{"compound": "ordered Ta3W0.5Mo0.5", "space_group": "I4/mmm", "method": "DFT-HSE06", "density of states N(E) averaged over approximately E_F ± 0.4 eV [states/eV per atom]": 0.895}
{"compound": "A15 V3Ir", "system": "substitutional Pt on the Ir site, 1-in-8 replacement", "method": "DFT-PBEsol", "density of states N(E) averaged over approximately E_F ± 0.4 eV [states/eV per atom]": 0.861}
{"compound": "TaPt3Se8", "space_group": "P-3m1", "system": "substitutional P on the Se site (site 2 of 4), 1-in-24 replacement", "method": "HISS", "density of states N(E) averaged over approximately E_F ± 0.4 eV [states/eV per atom]": 0.200}
{"compound": "NbTi2Mo2S10", "space_group": "Cm", "method": "vdW-DF-cx", "density of states N(E) averaged over approximately E_F ± 0.4 eV [states/eV per atom]": 0.538}
{"compound": "Ca2Mg3Ga", "space_group": "R-3m", "method": "r²SCAN+D4", "density of states N(E) averaged over approximately E_F ± 0.4 eV [states/eV per atom]": 0.563}
{"compound": "K3TiNb2O9", "space_group": "P-3m1", "system": "neutral vacant O site (next to 2 Nb), 30-atom simulation cell", "method": "DFT-PBEsol", "density of states N(E) averaged over approximately E_F ± 0.4 eV [states/eV per atom]": 0.001}
{"compound": "YNiP2", "space_group": "I-4m2", "method": "DFT-PBEsol", "density of states N(E) averaged over approximately E_F ± 0.4 eV [states/eV per atom]": 0.329}
{"compound": "Ca3Ga3Si", "space_group": "P-1", "method": "DFT-HSE06", "density of states N(E) averaged over approximately E_F ± 0.4 eV [states/eV per atom]": 0.397}
{"compound": "TaMo15", "space_group": "Pm-3m", "system": "neutral vacant Mo site (site 2 of 4), 32-atom simulation cell", "method": "DFT (LDA)", "density of states N(E) averaged over approximately E_F ± 0.4 eV [states/eV per atom]": 0.632}
{"compound": "Sc3As2S", "space_group": "C2/c", "method": "TM", "density of states N(E) averaged over approximately E_F ± 0.4 eV [states/eV per atom]": 0.321}
{"compound": "CaAlF6", "space_group": "Fm-3m", "system": "neutral Ca-on-Al antisite defect, 32-atom simulation cell", "method": "DFT-PBEsol", "density of states N(E) averaged over approximately E_F ± 0.4 eV [states/eV per atom]": 1.229}
{"compound": "V6IrGa", "space_group": "Pm-3", "system": "Ge substituting for Ga, 1 in 4", "method": "DFT-HSE06", "density of states N(E) averaged over approximately E_F ± 0.4 eV [states/eV per atom]": 0.634}